compound; symmetry; theory; V/N [Å^3/atom]
Hf2PtNiSi2; R3m; LAK; 17.6